According to r2SCAN meta-GGA, interstitial Ga near the a-Al$_2$O$_3$/a-InGa$_3$Zn$_2$O$_8$ interface (2.3 Å into the amorphous InGa3Zn2O8 from interface 1, bonded to 4 O at charge +3, Fermi level at the VBM of amorphous InGa3Zn2O8, against α-Ga) (remark: one site in one model; includes a wider rearrangement of the stack; not converged with the cell's size; an unsure charge correction; not checked against measurements) has a formation energy (charge +3) of -6.49 eV.

At the rev-vdW-DF2 level, Ni(CO)$_3$/Ni$_2$Al$_3$(10-11) (Al-terminated) (remark: this method missed its lab check; a bond is so stretched that an adsorbate may be little more than its pieces; some starts fell apart, so it may be short-lived) shows a formation energy (against Ni(s), CH4(g), H2O(g) and H2(g)) of 3.96 eV.

At the HSE06 hybrid DFT level, interstitial H in amorphous InGaZnO4 (mean over 10 sites with 1 In + 2 Zn around the hydroxyl's O, Fermi level at the conduction band minimum, against ½H2) (remark: a learned potential made the glass; not checked against measurements) shows a formation energy (charge +1) of -0.61 eV.

At the HISS level, interstitial O near the interface of Hf$_{0.5}$Zr$_{0.5}$O$_2$/SiO$_2$ on Si(001) (1.9 Å into the amorphous Hf0.5Zr0.5O2 from interface 3, the second interface of SiO2 with Hf0.5Zr0.5O2, bonded to 1 Hf + 1 O + 1 Zr at charge 0, bonded to 1 Hf + 1 Zr at charge -2, Fermi level at the VBM of Si, against O2 molecules) (remark: one site in one model; includes a wider rearrangement of the stack; the defect moves or rebonds away from this site; not converged with the cell's size; its depth differs with its charge; not checked against measurements) shows a formation energy (charge -2) of -2.34 eV.

According to RPBE//rev-vdW-DF2, CoH(PF$_3$)$_2$ adsorbed on the Co/Si termination of CoSi$_2$(110) (remark: the same calculation in rev-vdW-DF2 missed its lab check) has a formation energy (against Co(s), HF(g), PH3(g) and H2(g)) of -3.56 eV.

According to optB88-vdW//rev-vdW-DF2, a chemisorbed N atom on cyclopentadienyl-modified Ir(111) (1.9 ligands/nm²) (1.61 nm² cell) (remark: the same calculation in rev-vdW-DF2 missed its lab check on clean surfaces; the layer has a lower arrangement that the search missed) has a formation energy (against NH3(g) and H2(g)) of 0.57 eV.

According to HISS, a substitutional carbon defect (C_Si) near the SiO$_2$-on-SiC interface (4H polytype, (11-20) plane) (0.6 Å into the amorphous SiO2 from interface 2, at a site bonded to 1 C + 3 O, Fermi level at the VBM of 4H-SiC, against graphite and Si) (remark: one site in one model; involves a charge that breaks a bond of the interface's own; not checked against measurements) has a formation energy (charge -1) of 8.67 eV.

At the HISS level, interstitial N$_2$ in a-InGaZnO with In:Ga:Zn = 5:1:6 (at a site beside a void where it rests at charge 0 as an N2 molecule, with N bonded to no metal, and N bonded to Zn at 2.44 Å, Fermi level at the conduction band minimum, against N2 gas) (remark: a learned potential made the glass; not checked against measurements; without dispersion; one site in one model; includes a lasting rearrangement of the glass) shows a formation energy (charge 0) of 1.30 eV.